Simulation summary

Q: What does DFT-r2SCAN give for S on the Mo site at the (103)[010] symmetric tilt grain boundary in C11b MoSi2 (substituted for the most compressed Mo atom, one solute atom per 0.99 nm² of grain boundary) (remark: not checked against measurements)?
A: The energy of the segregated solute minus that of the solute on a substitutional site in bulk MoSi2 is -0.74 eV.